Computed values

(111)-oriented CoSi2 with a bare surface ending in the atomic planes Si, Co, Si, C atom (bonded to 3 C and O) of intact adsorbed tBuOH, θ = 0.91 nm⁻²; r2SCAN+rVV10; minimum bond distance r_min(C–C): 1.51 Å; longest C–C bond length: 1.52 Å; C–O bond length: 1.52 Å; height relative to the topmost heavy atom of the surface before adsorption: 3.1 Å
(101) surface of α-cristobalite SiO2 with a single-silanol density of 4.9 nm⁻², C atom (in a molecule with no bond to the surface; bonded to 4 C) of intact adsorbed dicobalt hexacarbonyl tert-butylacetylene, θ = 0.61 nm⁻²; r2SCAN+rVV10; minimum bond distance r_min(C–C): 1.50 Å; longest C–C bond length: 1.54 Å; height relative to the topmost heavy atom of the surface before adsorption: 3.2 Å
hydroxyl-terminated α-Al2O3(0001) at a bridging OH coverage of 15.3 nm⁻², C atom (in a molecule with no bond to the surface; bonded to 2 C; one of 2 alike) of intact adsorbed 3-hexyne, θ = 0.73 nm⁻²; r2SCAN+rVV10; minimum bond distance r_min(C–C): 1.21 Å; longest C–C bond length: 1.45 Å; height relative to the topmost heavy atom of the surface before adsorption: 3.0 Å